KSc2F7 (space group Cmmm, orthorhombic); PBE0; atomic volume 14.1 Å3/atom
ZnInGaSe4 (space group I-4, tetragonal); HSEsol; atomic volume 25.2 Å3/atom